DFT results

| Compound | Space group | Case | Theory | Result | experiment |
|---|---|---|---|---|---|
| hcp Y | P63/mmc | -1.5% biaxial strain in the (11-20) plane | DFT (PBEsol) | lattice constant a 3.567 Å; lattice constant c 5.513 Å; density 4.802 g/cm³; mean distance to the nearest neighbour 3.447 Å; shortest distance from Y to its first shell of neighbours 3.447 Å; longest distance from Y to its first shell of neighbours 3.634 Å | unstrained Y (hcp, P63/mmc): a = 3.65, c = 5.741 Å (298 K), density = 4.469 g/cm³ (300 K) |
| GaBAsSb | R3m, rhombohedral | under biaxial strain of +0.8% in the (0001) plane | DFT (PBEsol) | transverse speed of sound in a polycrystal 3.194 km/s; elastic Debye temperature 383.8 K | - |
| NaNCO | R3m, rhombohedral | under 5 GPa | DFT (r2SCAN) | mean electron mass 0.60 m_e | - |
| alpha-GaN | - | under biaxial strain of +1.5% in the (0001) plane, other dimensions fixed | Stillinger-Weber (force field) | energy relative to the unstrained cell 7.839 meV/atom; mean in-plane stress, positive in tension 7.120 GPa | - |